DFT results

Q: What does ωB97M-V/SMD//B3LYP-D4 with 12 explicit outer waters plus a DLPNO-CCSD(T) correction found without them give for the reaction of [GaF2(H2O)4]⁺ with F⁻ in water to give dissolved [GaF3(H2O)3] and H2O (remark: the same calculation in ωB97M-V/SMD missed its lab check; the method's mean absolute error on like measurements is 2.3 log units)?
A: The log10 of the binding constant at 25 °C is 5.1.

Q: What does LC-ωPBE-D3(BJ)/SMD//B3LYP-D4 with no outer waters give for the complexation equilibrium [Ni(H2O)6]²⁺ + HPO4²⁻ ⇌ [Ni(HPO4)(H2O)5] + H2O in water (ligand, in any protonation state: phosphate) (remark: the same calculation in ωB97M-V/SMD missed its lab check; the method's mean absolute error on like measurements is 8.8 log units)?
A: The log10 of the binding constant at 25 °C is 14.4.

Q: What does LC-ωPBE-D3(BJ)/SMD//B3LYP-D4 with no outer waters give for NH3 binding to [Cr(NH3)4(H2O)2]³⁺ in water (giving [Cr(NH3)5(H2O)]³⁺ + H2O) (remark: the same calculation in ωB97M-V/SMD missed its lab check; the method's mean absolute error on like measurements is 8.8 log units)?
A: The log10 of the binding constant at 25 °C is 6.8.

Task: estimate the ωB97M-V/SMD//B3LYP-D4 with no outer waters result for [Zn(C2H4NO2)(H2O)4]⁺(aq) + C2H4NO2⁻(aq) ⇌ [Zn(C2H4NO2)2(H2O)2](aq) + 2 H2O (ligand, in any protonation state: glycinate) (remark: this method missed its lab check; the method's mean absolute error on like measurements is 8.1 log units).
Answer: log10 of the binding constant at 25 °C 11.0 and standard Gibbs energy of reaction at 25 °C -63.0 kJ/mol

Q: What does ωB97M-V/SMD//B3LYP-D4 with 12 explicit outer waters give for the aqueous equilibrium [Ru(H2O)6]³⁺ + C2H3N3 ⇌ [Ru(C2H3N3)(H2O)5]³⁺ + H2O (ligand, in any protonation state: 1,2,4-triazole) (remark: this method missed its lab check; the method's mean absolute error on like measurements is 1.8 log units)?
A: The log10 of the binding constant at 25 °C is 6.7 and the standard Gibbs energy of reaction at 25 °C is -38.3 kJ/mol.

Q: What does ωB97M-V/SMD//B3LYP-D4 with 12 explicit outer waters plus a DLPNO-CCSD(T) correction found without them give for the substitution of C7H5O2⁻ for H2O in aqueous [Al(H2O)6]³⁺ to form [Al(C7H5O2)(H2O)5]²⁺ (ligand, in any protonation state: benzoate) (remark: the same calculation in ωB97M-V/SMD missed its lab check; the method's mean absolute error on like measurements is 2.3 log units)?
A: The log10 of the binding constant at 25 °C is 3.3.

Task: estimate the PBE0-D3(BJ)/SMD//B3LYP-D4 with 12 explicit outer waters result for the complexation equilibrium [Co(H2O)6]²⁺ + NO2⁻ ⇌ [Co(NO2)(H2O)4]⁺ + 2 H2O in water (ligand, in any protonation state: nitrite) (remark: the same calculation in ωB97M-V/SMD missed its lab check; the method's mean absolute error on like measurements is 2.2 log units).
Answer: log10 of the binding constant at 25 °C 3.0

Q: What does PBE0-D3(BJ)/SMD//B3LYP-D4 with no outer waters give for the substitution of CH3S⁻ for H2O in aqueous [Ru(H2O)6]³⁺ to form [Ru(CH3S)(H2O)5]²⁺ (ligand, in any protonation state: methanethiolate) (remark: the same calculation in ωB97M-V/SMD missed its lab check; the method's mean absolute error on like measurements is 8.8 log units)?
A: The log10 of the binding constant at 25 °C is 39.2.

Q: What does r2SCAN-D4/SMD//B3LYP-D4 with 12 explicit outer waters give for the aqueous equilibrium [Zn(H2O)6]²⁺ + C6H5O3⁻ ⇌ [Zn(C6H5O3)(H2O)4]⁺ + 2 H2O (ligand, in any protonation state: maltolate) (remark: the same calculation in ωB97M-V/SMD missed its lab check; the method's mean absolute error on like measurements is 1.9 log units; a structure keeps a stray imaginary mode)?
A: The log10 of the binding constant at 25 °C is 8.5.

Q: What does r2SCAN-D4/SMD//B3LYP-D4 with no outer waters give for the binding of NO3⁻ to [Cu(H2O)4]⁺ in water to form [Cu(NO3)(H2O)3] and H2O (ligand, in any protonation state: nitrate) (remark: the same calculation in ωB97M-V/SMD missed its lab check; the method's mean absolute error on like measurements is 8.8 log units)?
A: The log10 of the binding constant at 25 °C is 2.3.

Q: What does ωB97M-V/SMD//B3LYP-D4 with no outer waters give for the substitution of NO3⁻ for H2O in aqueous [Ru(H2O)6]³⁺ to form [Ru(NO3)(H2O)5]²⁺ (ligand, in any protonation state: nitrate) (remark: this method missed its lab check; the method's mean absolute error on like measurements is 8.1 log units)?
A: The log10 of the binding constant at 25 °C is 6.3 and the standard Gibbs energy of reaction at 25 °C is -36.0 kJ/mol.

Task: estimate the r2SCAN-D4/SMD//B3LYP-D4 with 12 explicit outer waters result for complex formation in water ([CeF2(H2O)6]⁺ + F⁻ ⇄ [CeF3(H2O)3] + 3 H2O) (remark: the same calculation in ωB97M-V/SMD missed its lab check; the method's mean absolute error on like measurements is 1.9 log units; Ce's f orbital was held fixed, which can move it by several kJ/mol).
Answer: log10 of the binding constant at 25 °C -3.6

Task: estimate the ωB97M-V/SMD//B3LYP-D4 with 12 explicit outer waters result for the aqueous equilibrium [Ru(H2O)6]³⁺ + C10H12N2O8⁴⁻ ⇌ [Ru(C10H12N2O8)(H2O)]⁻ + 5 H2O (ligand, in any protonation state: ethylenediaminetetraacetate) (remark: this method missed its lab check; the method's mean absolute error on like measurements is 1.8 log units; a structure keeps a stray imaginary mode).
Answer: log10 of the binding constant at 25 °C 42.8 and standard Gibbs energy of reaction at 25 °C -244.4 kJ/mol

Task: estimate the ωB97M-V/SMD//B3LYP-D4 with 12 explicit outer waters plus a DLPNO-CCSD(T) correction found without them result for the aqueous equilibrium [Al(H2O)6]³⁺ + C6H4NO2⁻ ⇌ [Al(C6H4NO2)(H2O)4]²⁺ + 2 H2O (ligand, in any protonation state: picolinate) (remark: the same calculation in ωB97M-V/SMD missed its lab check; the method's mean absolute error on like measurements is 2.3 log units).
Answer: log10 of the binding constant at 25 °C 7.0

Q: What does r2SCAN-D4/SMD//B3LYP-D4 with no outer waters give for the conversion of [Cu(C2H3O2)(H2O)] to [Cu(C2H3O2)2]⁻ in water by uptake of one C2H3O2⁻ anion and loss of H2O (ligand, in any protonation state: acetate) (remark: the same calculation in ωB97M-V/SMD missed its lab check; the method's mean absolute error on like measurements is 8.8 log units)?
A: The log10 of the binding constant at 25 °C is 6.5.

Q: What does ωB97M-V/SMD//B3LYP-D4 with 12 explicit outer waters give for [Pd(NH3)3(H2O)]²⁺(aq) + NH3(aq) ⇌ [Pd(NH3)4]²⁺(aq) + H2O (remark: this method missed its lab check; the method's mean absolute error on like measurements is 1.8 log units; a structure keeps a stray imaginary mode)?
A: The log10 of the binding constant at 25 °C is 6.9 and the standard Gibbs energy of reaction at 25 °C is -39.6 kJ/mol.

Task: estimate the PBE0-D3(BJ)/SMD//B3LYP-D4 with no outer waters result for the reaction of [Co(H2O)6]²⁺ with C2H2O2S²⁻ in water to give [Co(C2H2O2S)(H2O)4] and 2 H2O (ligand, in any protonation state: thioglycolate) (remark: the same calculation in ωB97M-V/SMD missed its lab check; the method's mean absolute error on like measurements is 8.8 log units).
Answer: log10 of the binding constant at 25 °C 22.9

Q: What does ωB97M-V/SMD//B3LYP-D4 with 12 explicit outer waters plus a DLPNO-CCSD(T) correction found without them give for the aqueous equilibrium [GaCl(H2O)5]²⁺ + Cl⁻ ⇌ [GaCl2(H2O)4]⁺ + H2O (remark: the same calculation in ωB97M-V/SMD missed its lab check; the method's mean absolute error on like measurements is 2.3 log units)?
A: The log10 of the binding constant at 25 °C is 1.3.

Task: estimate the PBE0-D3(BJ)/SMD//B3LYP-D4 with no outer waters result for the aqueous equilibrium [AlF(H2O)5]²⁺ + F⁻ ⇌ [AlF2(H2O)4]⁺ + H2O (remark: the same calculation in ωB97M-V/SMD missed its lab check; the method's mean absolute error on like measurements is 8.8 log units).
Answer: log10 of the binding constant at 25 °C 23.7

Q: What does ωB97M-V/SMD//B3LYP-D4 with no outer waters give for the binding of C5H7NO4²⁻ to [Cu(H2O)4]⁺ in water to give [Cu(C5H7NO4)(H2O)]⁻ and 3 H2O (ligand, in any protonation state: L-glutamate) (remark: this method missed its lab check; the method's mean absolute error on like measurements is 8.1 log units)?
A: The log10 of the binding constant at 25 °C is 13.2 and the standard Gibbs energy of reaction at 25 °C is -75.4 kJ/mol.

Q: What does ωB97M-V/SMD//B3LYP-D4 with 12 explicit outer waters plus a DLPNO-CCSD(T) correction found without them give for the aqueous equilibrium [Al(H2O)6]³⁺ + H3SiO4⁻ ⇌ [Al(H3SiO4)(H2O)5]²⁺ + H2O (ligand, in any protonation state: silicate) (remark: the same calculation in ωB97M-V/SMD missed its lab check; the method's mean absolute error on like measurements is 2.3 log units)?
A: The log10 of the binding constant at 25 °C is 5.0.

Task: estimate the r2SCAN-D4/SMD//B3LYP-D4 with no outer waters result for the aqueous equilibrium [Ag(H2O)5]⁺ + CN⁻ ⇌ [Ag(CN)(H2O)2] + 3 H2O (ligand, in any protonation state: cyanide) (remark: the same calculation in ωB97M-V/SMD missed its lab check; the method's mean absolute error on like measurements is 8.8 log units; a structure keeps a stray imaginary mode).
Answer: log10 of the binding constant at 25 °C 21.0

Task: estimate the PBE0-D3(BJ)/SMD//B3LYP-D4 with 12 explicit outer waters result for CH4N2O binding to [Al(H2O)6]³⁺ in water (giving [Al(CH4N2O)(H2O)5]³⁺ + H2O) (ligand, in any protonation state: urea) (remark: the same calculation in ωB97M-V/SMD missed its lab check; the method's mean absolute error on like measurements is 2.2 log units).
Answer: log10 of the binding constant at 25 °C 0.8

Task: estimate the r2SCAN-D4/SMD//B3LYP-D4 with no outer waters result for the substitution of C3H6NO2⁻ for H2O in aqueous [Fe(H2O)6]³⁺ to form [Fe(C3H7NO2)(OH)(H2O)4]²⁺ (ligand, in any protonation state: β-alaninate) (remark: the same calculation in ωB97M-V/SMD missed its lab check; the method's mean absolute error on like measurements is 8.8 log units).
Answer: log10 of the binding constant at 25 °C 27.9